crystal	symmetry	system	functional	magnetic ions' share of the states at the poorer edge of the gap by DMFT, taken as 0 if there is no gap or a wide band sets it [%]
Hf₅ZrNb₂Mn₁₁	Pm, monoclinic	double counting: fixed, bands: r2scan, kelvin: 600	r2SCAN+DMFT at 600 K with a fixed double counting	0.00
Co₆PdPt	Fm-3m, cubic	double counting: fixed, bands: pbesol, kelvin: 600	PBEsol+DMFT at 600 K with a fixed double counting	0.00
ScTi4Co3Pd12	R3m	-	PBEsol+DMFT at 600 K with a fixed double counting	0.00
W₂Co₃Si	P6₃/mmc, hexagonal	double counting: fixed, bands: pbesol, kelvin: 600	PBEsol+DMFT at 600 K with a fixed double counting	0.00
NaNbTe2	R-3m	double counting: fixed, bands: pbesol, kelvin: 600	PBEsol+DMFT at 600 K with a fixed double counting	0.00
Ti₂MnIn	P4/mmm, tetragonal	double counting: fixed, bands: pbesol, kelvin: 1200	PBEsol+DMFT at 1200 K with a fixed double counting	0.00
orthorhombic dimanganese boride	-	-	r2SCAN+DMFT at 600 K with a fixed double counting	0.00
Ni2Cu	Immm	double counting: fixed, bands: pbesol, kelvin: 600	PBEsol+DMFT at 600 K with a fixed double counting	0.00